Simulation summary

| crystal | symmetry | case | theory | remark | result |
|---|---|---|---|---|---|
| free-standing pristine monolayer 1H-MoTe2 | - | - | r2SCAN+rVV10 | - | in-plane lattice constant 3.545 Å |
| reaction HfCpCl3(g) + SiHCl3(g) + 5 H2(g) → HfSi(s) + 5/2 C2H4(g) + 6 HCl(g) | - | - | r2SCAN+rVV10//rev-vdW-DF2 | this method missed its lab check, putting depositions too far uphill | reaction energy from total electronic energies 6.33 eV; reaction free energy ΔG(T = 200 °C, pi = 1 bar for each gas) 5.28 eV; reaction free energy ΔG(T = 300 °C, pi = 1 bar for each gas) 5.00 eV; reaction free energy ΔG(T = 400 °C, pi = 1 bar for each gas) 4.73 eV |
| Fd-3m diamond doped to a level of 5.5×10²¹/cm³ by replacing 3.12% of its C with Ge | - | periodic array of neutral dopants, at the undoped r2SCAN lattice, no spin-orbit coupling | HSE06 on r2SCAN geometries | not checked against measurements | ratio of doped to pristine conduction band velocity where EF would lie with one electron per dopant, corrected for the array's zone folding 0.97; Bloch spectral weight of the unfolded CB where EF would lie if each dopant donated one electron 90 %; projection of the conduction band onto Ge atoms at the Fermi energy for one electron per dopant atom 7.7 %; host CB weight on the substitution site before doping (at EF for one electron per dopant) 3.1 % |
| monoclinic HfO2 | P21/c | N on O's site next to a vacancy of O, on the O site with 4 Hf neighbours at a mean 2.20 Å and the O site with 4 Hf neighbours at a mean 2.20 Å, net spin 0 μB at charge -1 and 1 μB at charge -2, in a metastable form at charge -2 | r2SCAN | the pair isn't bound at some charges; one charge would lose its carrier to a band; from an extrapolated curve; such values missed their lab check | energy released on relaxing charge state -2 from the equilibrium geometry of charge state -1 to its own 0.56 eV; HR factor, q = -2, starting at the q = -1 geometry 14 |
| dissociation of adsorbed CH₃OH to adsorbed CH₃ and OH on the Mo(110) surface with N(CH₃)₂ preadsorbed at a coverage of 4.5 nm⁻² | - | 1.12 nm² cell | RPBE//rev-vdW-DF2 | the layer rearranges into a higher form than its reference, and a lower one may exist; only an estimate, as no saddle converged | reverse barrier height, Eb,rev, from products at infinite separation on the surface 2.10 eV; ETS − E(gas-phase reactant) 1.62 eV |
| Ru substituting for Si at the coincidence interface of C54 TiSi2(001) with bcc Ta(110) | - | one solute atom per 1.18 nm², matched at 6:15 surface cells, rotated by 10.7°, Ta strained by 1.6% and 0.2%, with a the shortest axis and c the longest | PBEsol | the same calculation in r2SCAN missed its lab check; an idealized interface, with no sites tried inside the Ta; the conductor would break within itself first | Rice-Wang change in cleavage work per impurity atom (negative when embrittling), impurity left on the TiSi₂ side of the cleaved interface 0.26 eV |
| Si vacancy near the interface of nitrided SiO2 on Si0.75Ge0.25(110) strained to Si | - | 2.7 Å into the Si0.75Ge0.25 from interface 1, at a site bonded to 2 Ge + 2 Si | HSE06 | one site in one model | net magnetic moment (spin only) in charge state -2 0.00 Bohr magnetons; minimum cross-vacancy Si-Ge distance, q = -2 2.62 Å |
| rutile SnO₂ | - | Zn_Sn-N_O complex, charge -2, spin 1/2, about C2v symmetry, nucleus: O with 2 Sn at 1.98 to 2.00 Å and 1 Zn at 2.14 Å, 2.95 Å from the atom with the most spin, mean of 4 alike | DD-PBE0 on HSE06 geometries | the sign means little, as η is near 1 | eQV_zz/h at the ¹⁷O nucleus 5.84 MHz |
| clean Si(001)-2×1 | - | band of the symmetric Si-Cl stretch of Cl bonded to Si (mixed with the Si-Si stretch of Si bonded to three Cl and Si; the higher in wavenumber of 2 such; one mode per cell) at the reacting site after the step SiHCl3(g) → SiCl3* + H* (at the two atoms of one dimer (bare Si and bare Si)), 2.4 nm² cell | rev-vdW-DF2 | the product may have lower forms | harmonic normal-mode frequency 522 cm⁻¹ |
| rock salt Al0.75Sc0.25N with Mg on 8.33% of the cation sites and Si on 8.33% of the cation sites | - | stress-free, one quasi-random Al28Sc12Si4Mg4N48 cell | PBEsol | not checked against measurements | a-axis lattice constant 4.179 Å |
| wurtzite GaN | P6₃mc | Cr_Ga defect, neutral, 3 unpaired electrons, 1e20 defects/cm³, averaged over directions | PBEsol (partly with r2SCAN force constants) + T-matrix and Boltzmann transport | the same calculation in r2SCAN missed its lab check; leaves out scattering by the defect's spin or reorientation; from a small supercell, whose images affect the defect strongly; the force constants are rough; sensitive to a small gap between the defect's levels | reduction in lattice thermal conductivity at room temperature 54 %; increase in inverse thermal conductivity at room temperature 5.3 m K/kW |
| Hf₀.₅Zr₀.₅O₂ + 6.25 at.% Ca (cation basis), orthorhombic Pbca, antipolar, with 3.12% of O sites empty to balance the dopant charge | - | clamped to the polar phase's (111) plane at 0% biaxial strain, in its own lowest orientation, one quasi-random Hf15Zr15Ca2O62 cell | r2SCAN+rVV10 | - | average AIM (Bader) charge of Ca 1.59 e; average AIM (Bader) charge of Hf 2.72 e; average AIM (Bader) charge of Zr 2.68 e; average AIM (Bader) charge of O -1.36 e |